crystal  symmetry  case  functional  polarization-dependent absorption edge shift including spin-orbit effects [eV]  optical absorption coefficient at 589 nm including spin-orbit coupling [per μm]  solar cell efficiency limit η_max at 500 nm absorber thickness including spin-orbit interaction [%]  IPA optical dielectric constant including spin-orbit interaction
Cs3Sb2Br9  P-3m1  gap: HSE06, wavelength: 589, thickness: 500  r2SCAN with spin-orbit coupling, by independent particles and with the shift to HSE06's gap  0.09  0  13.8  4.54